Calculated properties

Task: estimate the GGA-PBEsol result for the trigonal Li$_2$F(11-20) surface (P-3m1, No. 164) (5.8 Å thin film).
Answer: workfunction 1.93 eV

Q: What does r²SCAN give for the orthorhombic TiWO$_4$(010) surface (Cmmm, No. 65) (13.7 Å thin film)?
A: The workfunction is 4.70 eV.

Q: What does GGA-PBEsol give for the C54 titanium digermanide(001) surface (Fddd, No. 70) (11.0 Å thin film)?
A: The workfunction is 4.23 eV.

Q: What does GGA-PBEsol give for the tetragonal Cu$_2$SrSb$_2$(100) surface (P4/nmm, No. 129) (6.8 Å thin film)?
A: The workfunction is 4.12 eV.